First-principles data

crystal  symmetry  case  functional  remark  result
Si32P4O74 model of phosphosilicate glass with one phosphorus atom per eight silicon atoms  -  reaction Si-O + HF → Si-F + H-O of one molecule with one Si-O bond, a single 1.63 Å bond, picked for its low product energy, between the attacked Si (bound to 4 O) and the leaving O (bound to 2 Si, bond angle 156°)  transition-state theory on r2SCAN+rVV10  not checked against measurements; the glass is a bond-switching model; may be several orders of magnitude too high; no tunnelling or back reaction  log10 of the rate constant in s⁻¹ from the pre-reaction complex at 25 °C -4.5; decadic logarithm of the rate in s⁻¹, normalised per bond, with the dissolved molecules in equilibrium with 1 bar of gas at 25 °C -11.7
amorphous InGaZnO4 cooled from the melt at 3 K/ps  -  O atom (bonded to 2 Ga and 2 Zn; 3.07 Å from the defect) at interstitial H (charge -1; as a hydroxyl; nearest metals Zn at 2.5 Å, Zn at 2.6 Å, Ga at 2.7 Å, Zn at 2.8 Å and Ga at 3.2 Å)  r²SCAN  such values missed their lab check; a learned potential made the glass; metals trap two of the electrons, and in HSE06 such forms are almost never as stable as charge +1; includes a lasting rearrangement of the glass  electric quadrupole coupling constant C_Q of the O-17 nucleus 2.48 MHz; electric field gradient asymmetry parameter 0.73
adsorbate-free Co(0001)  -  C atom (bonded to 2 O and C) of intact adsorbed acetic acid, at a coverage of 1.19/nm²  r2SCAN+rVV10  -  minimum C–O bond length 1.25 angstrom; longest C–O bond length 1.30 angstrom; length of the C–C bond 1.48 angstrom; height above the topmost non-hydrogen atom of the adsorbate-free surface 2.9 angstrom
gas-phase ion-pair formation e⁻ + Si(tBu)Cl3 → Si(tBu)Cl2⁺ + Cl⁻ + e⁻  -  -  B2GP-PLYP-D3(BJ)//ωB97X-D3(BJ)  not checked against measurements  thermodynamic threshold (T = 0 K) 8.21 eV
alpha-Al2O3  -  P-for-O substitution, defect charge 0, electron spin 1/2, point symmetry ~C2  DD-PBE0 on HSE06 geometries  -  net spin magnetization summed over all Al sites 0.10 electrons; net spin magnetization summed over all O sites 0.25 electrons; net spin magnetization summed over all P sites 0.64 electrons
monoclinic (P21/c) ZrO2 with Gd on 6.25% of the cation sites and compensating vacancies on 1.56% of the O sites  -  clamped to the polar phase's (001) plane at +2% biaxial strain, in its own lowest orientation, one quasi-random Zr30Gd2O63 cell  r²SCAN  not checked against measurements  energy above the polar Pca2_1 film -70.4 meV per formula unit
Hf(OMe)4 adsorbed on diamond(100)-(2×1), with one H on each dimer atom  -  molecular adsorbate, areal density 0.99 nm⁻²  HSE06-D3//r2SCAN+rVV10  not checked against measurements; counts from the monomer, though the vapour can be largely dimers  adsorption energy (negative if bound) -0.58 eV
scission of chemisorbed Ta(CH2) into adsorbed Ta and adsorbed CH2 on Al-terminated Al3Ta(110)  -  -  harmonic transition-state theory on rev-vdW-DF2  this method missed its lab check on barriers; the saddle has no imaginary mode on a rigid slab  base-10 logarithm of the forward reaction rate constant in s⁻¹ at 200 °C -5.1; base-10 logarithm of the forward reaction rate constant in s⁻¹ at 300 °C -2.1; base-10 logarithm of the forward reaction rate constant in s⁻¹ at 400 °C -0.1; log10 of the site-normalized backward rate constant in s⁻¹ at unit coverages, 300 °C 4.6
gaseous Hf(OMe)4  -  name: tetramethoxohafnium  r2SCAN-D4//ωB97X-D3(BJ)  not checked against measurements; the ion is at best metastable  EA (adiabatic) -0.61 eV; vertical photodetachment energy of the anion 1.17 eV
cubic BAs  -  P-for-B substitution, growth conditions chosen to minimise the dopant's formation energy, chemical potentials of -0.82 eV (P) and -0.24 eV (B) referenced to the elements  r2SCAN with HSE06 band edges  the defect may not keep this charge in a larger cell; not checked against measurements  formation energy at the VBM for charge state -1 6.80 eV
CCHCHCCO adsorbed on Rh(211)  -  -  r2SCAN+rVV10//rev-vdW-DF2  the same calculation in rev-vdW-DF2 missed its lab check; the slab's lower magnetic state isn't used  formation energy taking CH4(g), H2O(g) and H2(g) as reference states 5.84 eV
a single Cl adatom on Ru(0001)  -  -  PBEsol  not checked against measurements  adsorption energy relative to the free atom (negative = bound) -4.250 eV
Si(100)-2×1 with the dangling bond of every dimer atom saturated by one F  -  etch step (*O)2(*SiF)SiF + HF(g) → (*O)(*SiF)SiF2 + *OH (HF breaking the Si-O back bond; O inserted in two of its back bonds), supercell cross-section 1.18 nm²  transition-state theory on r2SCAN+rVV10  this method missed its lab check on barriers  log₁₀[r(1 Torr, 25 °C)/s⁻¹] for reaction from the gas phase (r per free site) -4.8; log₁₀[r(1 Torr, 250 °C)/s⁻¹] for reaction from the gas phase (r per free site) -1.7; log₁₀[r(1 Torr, 600 °C)/s⁻¹] for reaction from the gas phase (r per free site) 0.0; log10 of the rate constant in s⁻¹ for reaction from the adsorbed state at 25 °C -0.8; log10 of the rate constant in s⁻¹ for reaction from the adsorbed state at 250 °C 4.7; log10 of the rate constant in s⁻¹ for reaction from the adsorbed state at 600 °C 7.6
Y-doped wurtzite GaN with Y on 8.33% of cation sites  -  (0001) film, -1% epitaxial strain, one Ga44Y4N48 SQS supercell, single-domain state  r2SCAN+rVV10  this method missed its lab check  out-of-plane d33,f of a substrate-clamped film 2.74 pm/V
rutile SnO2  #136  diffusion of interstitial Mg, path: the lowest for long-range travel along one line, charge +2  r²SCAN  not checked against measurements  energy barrier to migration with the cell volume changed hydrostatically by -1.5% 0.352 eV; energy barrier to migration with the cell volume changed hydrostatically by +1.5% 0.275 eV; migration energy at -2% biaxial strain in the (001) plane 0.382 eV; migration energy at +2% biaxial strain in the (001) plane 0.249 eV; diffusion barrier for the most favourable orientation under uniaxial [100] loading, strain -1% 0.373 eV; diffusion barrier for the most favourable orientation under uniaxial [100] loading, strain +1% 0.360 eV
reaction cyclo[CH2CH2CH2CHCH]* → cyclo[CH2CH2CHCHCH]* + H* on Si-terminated TiSi(210) (axes b < c < a)  -  -  RPBE//rev-vdW-DF2  -  activation barrier relative to the adsorbed reactant 1.08 eV; ETS − E(gas-phase reactant) 1.14 eV